Simulation summary

vanadium-doped 2H-WSe2 (P63/mmc) at a doping concentration of 2.0×10²¹ cm⁻³ (12.5% of W sites), bulk layered crystal, periodic array of neutral dopants, at the undoped r2SCAN+rVV10 lattice, no spin-orbit coupling
functional: r²SCAN on r²SCAN+rVV10 geometries
remark: not checked against measurements
majority-spin V d level center in the VB relative to the VBM: -0.78 eV
bottom of the majority-spin V d level in the valence band (above the valence band edge): -1.08 eV
top of the majority-spin V-d-derived valence-band states above the valence band maximum: -0.17 eV
electron occupancy of the resonant majority-spin V d level in the valence band: 94 %
share on V of the majority-spin V d level in the valence band: 34 %

vanadium-doped silicon (Fd-3m) with a substitutional dopant concentration of 3.9×10²⁰ cm⁻³ (0.781 at.%), periodic array of neutral dopants, at the undoped r2SCAN lattice, no spin-orbit coupling
functional: TASK on r²SCAN geometries
remark: not checked against measurements; its carriers are neither clearly free nor bound; the valence band edge is ill-defined
majority-spin V d level center in the VB relative to the VBM: -0.32 eV
bottom of the majority-spin V d level in the valence band (above the valence band edge): -0.47 eV
top of the majority-spin V-d-derived valence-band states above the valence band maximum: -0.18 eV
electron occupancy of the resonant majority-spin V d level in the valence band: 100 %
share on V of the majority-spin V d level in the valence band: 72 %